With r2SCAN, we obtain for Al4SiO8 in #12 (remark: the crystal is unstable) an energy release (−ΔE) for reaction with water ice of 1.10 eV per molecule.

Calculations on VMgO3 in #63 with r2SCAN+U yield an energy release (−ΔE) for reaction with water ice of 0.30 eV per molecule.

With HSE06, we obtain for Ca3SrO4 in #65 (remark: the crystal is unstable) an energy release (−ΔE) for reaction with water ice of 0.92 eV per molecule.